First-principles data

Compound & Case & Functional & Remark & Result \\
\hline
Si-terminated fluorite CoSi2(111) with a flat, clean surface & surface termination: first layer 0.77 Å above second layer ((Co)), surface unit cell area 147 Å² & r2SCAN + Boltzmann transport & this method missed its lab check on pure metals & diffusivity of surface scattering, 1 - p (0 if perfectly specular) 0.314; dρ/d(1/t) per surface in the thick-film limit 5.92 μΩ cm nm; 1 - p, unrelaxed (0 for a specular surface) 0.314; surface-scattering contribution to the resistivity–thickness product per surface, thick-film limit, for fully diffuse scattering (p = 0) 18.88 μΩ cm nm \\
H adatom on bcc W(100), one per surface cell & cell cross-section parallel to the surface: 161 Å² & PBEsol + Boltzmann transport & the same calculation in r2SCAN missed its lab check; the bare face reconstructs in this cell & diffusivity of surface scattering, 1 - p (0 if perfectly specular) 0.551; dρ/d(1/t) per surface in the thick-film limit 9.53 μΩ cm nm; σ_diff per defect 11.6 Å²; surface-defect resistivity increase times thickness, referred to the clean surface, per 1 nm⁻² of defects 2.00 μΩ cm nm \\
atomically smooth, adsorbate-free ScAl(110) with the CsCl structure & cell cross-section parallel to the surface: 128 Å² & LAK + Boltzmann transport & the same calculation in r2SCAN missed its lab check on pure metals; the bare face reconstructs in this cell & diffusivity of surface scattering, 1 - p (0 if perfectly specular) 0.039; current-direction-averaged slope of film resistivity versus inverse thickness per surface, thick-film limit 1.50 μΩ cm nm; one surface's contribution to (ρ − ρ0)d in a thick film with current along [001] 0.57 μΩ cm nm; one surface's contribution to (ρ − ρ0)d in a thick film with current along [1-10] 2.41 μΩ cm nm; 1 - p, unrelaxed (0 for a specular surface) 0.029; surface-scattering contribution to the resistivity–thickness product per surface, thick-film limit, for fully diffuse scattering (p = 0) 38.45 μΩ cm nm \\
hcp Ru(11-20) with 7.5 × 10¹⁴ N atoms/cm², randomly deposited and annealed & 2-sample average, 80 Å² lateral cell & LAK + Boltzmann transport & the same calculation in r2SCAN missed its lab check & diffusivity of surface scattering, 1 - p (0 if perfectly specular) 0.805; current-direction-averaged slope of film resistivity versus inverse thickness per surface, thick-film limit 6.18 μΩ cm nm; one surface's contribution to (ρ − ρ0)d in a thick film with current along [0001] 3.47 μΩ cm nm; one surface's contribution to (ρ − ρ0)d in a thick film with current along [1-100] 8.89 μΩ cm nm \\
NiAl(110) (CsCl structure) roughened with 0.25 ML of native adatoms randomly placed on lattice sites & 2-sample average, 93 Å² lateral cell & PBEsol + Boltzmann transport & the same calculation in r2SCAN missed its lab check on pure metals & diffusivity of surface scattering, 1 - p (0 if perfectly specular) 0.632; current-direction-averaged slope of film resistivity versus inverse thickness per surface, thick-film limit 8.70 μΩ cm nm; one surface's contribution to (ρ − ρ0)d in a thick film with current along [001] 6.84 μΩ cm nm; one surface's contribution to (ρ − ρ0)d in a thick film with current along [1-10] 10.57 μΩ cm nm \\
silicon-terminated MnP-type PtSi(001) with an atomically flat, uncontaminated surface & cleavage plane chosen to leave the surface layer 0.66 Å above the adjacent (Pt) layer, primitive (1×1) cell & r2SCAN + Boltzmann transport & this method missed its lab check on pure metals & diffusivity of surface scattering, 1 - p (0 if perfectly specular) 0.077; current-direction-averaged slope of film resistivity versus inverse thickness per surface, thick-film limit 1.92 μΩ cm nm; one surface's contribution to (ρ − ρ0)d in a thick film with current along [010] 3.55 μΩ cm nm; one surface's contribution to (ρ − ρ0)d in a thick film with current along [100] 0.29 μΩ cm nm; 1 - p, unrelaxed (0 for a specular surface) 0.095; surface-scattering contribution to the resistivity–thickness product per surface, thick-film limit, for fully diffuse scattering (p = 0) 24.80 μΩ cm nm \\
D022 Al3Ti(112) with one adsorbed Cl atom per cell & cell cross-section parallel to the surface: 110 Å² & PBEsol + Boltzmann transport & the same calculation in r2SCAN missed its lab check on pure metals & diffusivity of surface scattering, 1 - p (0 if perfectly specular) 0.882; current-direction-averaged slope of film resistivity versus inverse thickness per surface, thick-film limit 22.25 μΩ cm nm; one surface's contribution to (ρ − ρ0)d in a thick film with current along [11-1] 25.89 μΩ cm nm; one surface's contribution to (ρ − ρ0)d in a thick film with current along [1-10] 18.62 μΩ cm nm; σ_diff per defect 18.5 Å²; surface-defect resistivity increase times thickness, referred to the clean surface, per 1 nm⁻² of defects 4.67 μΩ cm nm \\
Si-terminated MnP-type NiSi(001) with a flat, clean surface & cut with its top layer 0.93 Å above the next (Si) layer, primitive surface cell & PBEsol + Boltzmann transport & the same calculation in r2SCAN missed its lab check on pure metals & diffusivity of surface scattering, 1 - p (0 if perfectly specular) 0.235; current-direction-averaged slope of film resistivity versus inverse thickness per surface, thick-film limit 4.08 μΩ cm nm; one surface's contribution to (ρ − ρ0)d in a thick film with current along [010] 6.35 μΩ cm nm; one surface's contribution to (ρ − ρ0)d in a thick film with current along [100] 1.81 μΩ cm nm; 1 - p, unrelaxed (0 for a specular surface) 0.235; surface-scattering contribution to the resistivity–thickness product per surface, thick-film limit, for fully diffuse scattering (p = 0) 17.35 μΩ cm nm \\
Al-terminated C2/m CuAl(001) roughened by 0.5 monolayer of its own atoms on random lattice sites & mean of 2 samples, cut with its top layer 0.22 Å above the next (Al) layer, termination variant 1, 146 Å² surface cell, cell with β = 125° & LAK + Boltzmann transport & the same calculation in r2SCAN missed its lab check on pure metals; the bare face reconstructs in this cell & diffusivity of surface scattering, 1 - p (0 if perfectly specular) 0.871; current-direction-averaged slope of film resistivity versus inverse thickness per surface, thick-film limit 20.48 μΩ cm nm; one surface's contribution to (ρ − ρ0)d in a thick film with current along [010] 16.41 μΩ cm nm; one surface's contribution to (ρ − ρ0)d in a thick film with current along [100] 24.54 μΩ cm nm \\
P-3m1 Pt2Al3(01-12) with one adsorbed C atom per cell & cell cross-section parallel to the surface: 151 Å² & PBEsol + spin-orbit coupling + Boltzmann transport & the same calculation in r2SCAN missed its lab check on pure metals & diffusivity of surface scattering, 1 - p (0 if perfectly specular) 0.831; current-direction-averaged slope of film resistivity versus inverse thickness per surface, thick-film limit 24.82 μΩ cm nm; one surface's contribution to (ρ − ρ0)d in a thick film with current along [2-1-10] 20.73 μΩ cm nm; one surface's contribution to (ρ − ρ0)d in a thick film with current along [01-1-1] 28.88 μΩ cm nm; σ_diff per defect 43.4 Å²; surface-defect resistivity increase times thickness, referred to the clean surface, per 1 nm⁻² of defects 12.96 μΩ cm nm \\
Al2O3-capped bcc W(100), thin cap generated by melt-quench & film areal density 50×10¹⁴ cm⁻², averaged over 2 structural models, A = 161 Å² & PBEsol + spin-orbit coupling + Boltzmann transport & the same calculation in r2SCAN missed its lab check; a learned potential made the layer; the bare face reconstructs in this cell & diffusivity of surface scattering, 1 - p (0 if perfectly specular) 0.774; dρ/d(1/t) per surface in the thick-film limit 15.63 μΩ cm nm \\
Al-terminated θ-CuAl2(100) under a thin melt-quenched Al2O3 layer & overlayer of 52 atoms/nm², averaged over 2 samples, substrate cut with its top layer 1.09 Å above the next (Al) layer, surface cell area 115 Å² & LAK + Boltzmann transport & the same calculation in r2SCAN missed its lab check on pure metals; a learned potential made the layer; the bare face reconstructs in this cell & diffusivity of surface scattering, 1 - p (0 if perfectly specular) 0.727; current-direction-averaged slope of film resistivity versus inverse thickness per surface, thick-film limit 10.81 μΩ cm nm; one surface's contribution to (ρ − ρ0)d in a thick film with current along [001] 9.42 μΩ cm nm; one surface's contribution to (ρ − ρ0)d in a thick film with current along [010] 12.20 μΩ cm nm \\
L10 TiAl(111) roughened by 0.5 monolayer of its own atoms on random lattice sites & 2-sample average, 111 Å² lateral cell & r2SCAN + Boltzmann transport & this method missed its lab check on pure metals; a lower electronic state was found but not used & diffusivity of surface scattering, 1 - p (0 if perfectly specular) 0.873; current-direction-averaged slope of film resistivity versus inverse thickness per surface, thick-film limit 15.93 μΩ cm nm; one surface's contribution to (ρ − ρ0)d in a thick film with current along [1-10] 12.41 μΩ cm nm; one surface's contribution to (ρ − ρ0)d in a thick film with current along [11-2] 19.45 μΩ cm nm \\
Al-terminated C2/m CuAl(001) under a thin melt-quenched Al2O3 layer & layer of 51 atoms per nm², mean of 2 samples, cut with its top layer 0.22 Å above the next (Al) layer, termination variant 1, 146 Å² surface cell, cell with β = 125° & r2SCAN + Boltzmann transport & this method missed its lab check on pure metals; a learned potential made the layer; the bare face reconstructs in this cell & diffusivity of surface scattering, 1 - p (0 if perfectly specular) 0.779; current-direction-averaged slope of film resistivity versus inverse thickness per surface, thick-film limit 18.26 μΩ cm nm; one surface's contribution to (ρ − ρ0)d in a thick film with current along [010] 14.37 μΩ cm nm; one surface's contribution to (ρ − ρ0)d in a thick film with current along [100] 22.14 μΩ cm nm \\
D019 Al3Y(0001) with one adsorbed F atom per cell & 137 Å² surface cell & PBEsol + Boltzmann transport & the same calculation in r2SCAN missed its lab check on pure metals; includes a change of the whole surface's reconstruction & diffusivity of surface scattering, 1 - p (0 if perfectly specular) 0.681; dρ/d(1/t) per surface in the thick-film limit 41.49 μΩ cm nm; σ_diff per defect 48.0 Å²; surface-defect resistivity increase times thickness, referred to the clean surface, per 1 nm⁻² of defects 29.25 μΩ cm nm \\
D513 Cu2Al3(11-20) with 16.2 O atoms per nm², deposited at random and annealed & 2-sample average, 142 Å² lateral cell & r2SCAN + Boltzmann transport & this method missed its lab check on pure metals; a wider cell would probably scatter more & diffusivity of surface scattering, 1 - p (0 if perfectly specular) 0.801; current-direction-averaged slope of film resistivity versus inverse thickness per surface, thick-film limit 22.76 μΩ cm nm; one surface's contribution to (ρ − ρ0)d in a thick film with current along [0001] 28.16 μΩ cm nm; one surface's contribution to (ρ − ρ0)d in a thick film with current along [1-100] 17.31 μΩ cm nm \\
bcc Mo(110) roughened by 0.5 monolayer of its own atoms on random lattice sites & 2-sample average, 112 Å² lateral cell & LAK + Boltzmann transport & the same calculation in r2SCAN missed its lab check & diffusivity of surface scattering, 1 - p (0 if perfectly specular) 0.771; current-direction-averaged slope of film resistivity versus inverse thickness per surface, thick-film limit 8.39 μΩ cm nm; one surface's contribution to (ρ − ρ0)d in a thick film with current along [001] 10.23 μΩ cm nm; one surface's contribution to (ρ − ρ0)d in a thick film with current along [1-10] 6.56 μΩ cm nm \\
Si-terminated fluorite CoSi2(111) under a monolayer of hexagonal BN & cut with its top layer 0.77 Å above the next (Co) layer, 147 Å² surface cell & LAK + Boltzmann transport & the same calculation in r2SCAN missed its lab check on pure metals & diffusivity of surface scattering, 1 - p (0 if perfectly specular) 0.298; dρ/d(1/t) per surface in the thick-film limit 5.68 μΩ cm nm \\
D022 Al3Hf(112) roughened by a half-monolayer strip of its own atoms between two straight steps & steps about 11.1 Å apart, 116 Å² surface cell & r2SCAN + Boltzmann transport & this method missed its lab check on pure metals & diffusivity of surface scattering, 1 - p (0 if perfectly specular) 0.667; current-direction-averaged slope of film resistivity versus inverse thickness per surface, thick-film limit 17.68 μΩ cm nm; size-effect resistivity increase × thickness for one surface (thick film, J ∥ [11-1], J ∥ steps) 18.05 μΩ cm nm; Δρ·d per surface (thick-film limit, current along [1-10], across the steps) 17.28 μΩ cm nm \\
Si-terminated fluorite CoSi2(111) under a thin melt-quenched Ru layer & overlayer of 30 atoms/nm², averaged over 2 samples, substrate cut with its top layer 0.77 Å above the next (Co) layer, surface cell area 147 Å² & PBEsol + Boltzmann transport & the same calculation in r2SCAN missed its lab check on pure metals; a learned potential made the layer; so thin a layer can crystallize, which makes the result depend on the cell & diffusivity of surface scattering, 1 - p (0 if perfectly specular) 0.714; dρ/d(1/t) per surface in the thick-film limit 13.28 μΩ cm nm \\
fcc Al(100) under a thin melt-quenched SiO2 layer & layer of 40 atoms per nm², mean of 2 samples, 128 Å² surface cell & r2SCAN + Boltzmann transport & this method missed its lab check; a learned potential made the layer & diffusivity of surface scattering, 1 - p (0 if perfectly specular) 0.748; dρ/d(1/t) per surface in the thick-film limit 8.46 μΩ cm nm \\
CsCl-structured RhAl(110) with 1 H adatom/cell & cell cross-section parallel to the surface: 100 Å² & PBEsol + Boltzmann transport & the same calculation in r2SCAN missed its lab check on pure metals; a wider cell would probably scatter more & diffusivity of surface scattering, 1 - p (0 if perfectly specular) 0.112; current-direction-averaged slope of film resistivity versus inverse thickness per surface, thick-film limit 3.10 μΩ cm nm; one surface's contribution to (ρ − ρ0)d in a thick film with current along [001] 2.29 μΩ cm nm; one surface's contribution to (ρ − ρ0)d in a thick film with current along [1-10] 3.87 μΩ cm nm; σ_diff per defect 1.0 Å²; surface-defect resistivity increase times thickness, referred to the clean surface, per 1 nm⁻² of defects 0.27 μΩ cm nm \\
fcc Rh(100) with one adsorbed Ti atom per cell & 116 Å² surface cell & PBEsol + Boltzmann transport & the same calculation in r2SCAN missed its lab check & diffusivity of surface scattering, 1 - p (0 if perfectly specular) 0.505; dρ/d(1/t) per surface in the thick-film limit 3.38 μΩ cm nm; σ_diff per defect 14.4 Å²; surface-defect resistivity increase times thickness, referred to the clean surface, per 1 nm⁻² of defects 0.96 μΩ cm nm \\
Al-terminated C15 Al2Ca(100) with a flat, clean surface & minimal surface repeat unit & PBEsol + Boltzmann transport & the same calculation in r2SCAN missed its lab check on pure metals & diffusivity of surface scattering, 1 - p (0 if perfectly specular) 0.499; current-direction-averaged slope of film resistivity versus inverse thickness per surface, thick-film limit 11.44 μΩ cm nm; product of film thickness and extra resistivity from each surface of a thick film, along the less resistive of two surface axes at right angles 6.46 μΩ cm nm; additional resistivity × thickness (Δρ·t) due to one surface of a thick film, with current flowing along the higher-resistance of two perpendicular surface axes 16.44 μΩ cm nm; 1 - p, unrelaxed (0 for a specular surface) 0.514; surface-scattering contribution to the resistivity–thickness product per surface, thick-film limit, for fully diffuse scattering (p = 0) 22.94 μΩ cm nm \\